[DFT (PBEsol)] As3 Ga2 In1 (C2221, orthorhombic): volume = 24.4 Å³/atom
[DFT-LDA] Li2RhGa (F-43m), neutral Rh-on-Ga antisite, 32-atom cell, from the pure elements (remark: doubtful): defect formation energy = 1.83 eV
[vdW-DF3-opt2] Al1 B3 N6 Sc2 (P31m, trigonal): hole mass (harmonic mean over directions) = 1.364 m_e
[DFT (PBEsol)] ordered Hf0.25Zr0.25Ti0.5O2 (P2, monoclinic): energy of formation = -3.39 eV/atom